| Compound | Theory | Remark | Energy cost per atom of growing monolayer 3 from strain-free bulk metal [eV] |
|---|---|---|---|
| pseudomorphic Pt/c-TaN(100) with a clean substrate surface | PBEsol | the same calculation in r2SCAN+rVV10 missed its lab check on wetting; a layer relaxed to another structure in this method; includes a change of the substrate itself; a soft, vacancy-free slab, unlike the real crystal | 0.17 |